Simulation summary

TiCr$_{2}$ (Fd$\bar{3}$m) | DFT-PBEsol | incompressibility: 215 GPa [experiment: TiCr2 (C14, P63/mmc): bulk modulus = 159 GPa]
VPdPt (Pmmm), 1/1 superlattice | DFT-HSE06 | incompressibility: 248 GPa
B8 aluminum phosphide | DFT-r2SCAN | incompressibility: 114 GPa [experiment: AlP (F-43m): bulk modulus = 95 GPa]
Ca$_{2}$Sn$_{4}$Se$_{3}$S$_{3}$ (P2/m), 1/1 superlattice | PET-MAD-S 1.6 (machine-learned potential) | incompressibility: 54 GPa
NbMoAs2 (Pc), 2 + 2 superlattice | DFT-r2SCAN | incompressibility: 183 GPa
Hf$_{2}$Zr$_{4}$Pt$_{3}$Rh$_{3}$ (Pmmm), 1/1 superlattice | PET-MAD-S 1.6 (machine-learned potential) | incompressibility: 166 GPa
BaPtInGe$_{2}$ (I4mm) | DFT-PBEsol | incompressibility: 79 GPa
Pt$_{4}$Ag$_{2}$InGa (P4/mmm), 1/1 superlattice | MACE-MPA-0 (machine-learned potential) | incompressibility: 144 GPa
MoPd$_{2}$ (I4/mmm) | SevenNet-l3i5 (machine-learned potential) | incompressibility: 180 GPa
SnS2 (I-42d) | DFT-PBEsol | incompressibility: 12 GPa [experiment: SnS2 (P-3m1): bulk modulus = 27.9 GPa]
YCu$_{2}$Ni$_{2}$In (P$\bar{4}$m2), 2/2 superlattice | PET-OMat-S (machine-learned potential) | incompressibility: 112 GPa
MgZnSi (P4$_{2}$/mmc), 1/1 superlattice | DFT-PBEsol | incompressibility: 65 GPa
Al₄IrNiLu₂ (C2/m, No. 12), superlattice with 2/2 periodicity | MACE-MPA-0 (machine-learned potential) | incompressibility: 105 GPa
Ir4SiGe (Pmc21), 1 + 1 superlattice | PET-OMat-S (machine-learned potential) | incompressibility: 252 GPa
CuCNSe (R3m) | PET-OMAD-S (machine-learned potential) | incompressibility: 46 GPa
Ni2TeSe3S3 (P-31m), 2 + 2 superlattice | DFT-PBEsol | incompressibility: 68 GPa